Computed values

LuHgIn intermetallic (P-62m) | DFT-r2SCAN | magnetic moment: 0.00 μB per atom
NaNi2IO6 (R3) | r²SCAN+U | magnetic moment: 0.00 μB per atom
CaNb2Tc3 intermetallic (P4/mmm) | DFT-r2SCAN (remark: the magnetic order is undecided) | magnetic moment: 0.15 μB per atom
PbGe2I6 (R-3m) | HSE06+D3 | magnetic moment: 0.00 μB per atom